rhombohedral KAgCl$_3$ [R$\bar{3}$c, No. 167], initially R3c by DFT-PBEsol => DOS near E$_F$ (about ±0.2 eV) 0.254 states/eV per atom, relative energy vs. the R$\bar{3}$c polymorph 0.00 meV atom⁻¹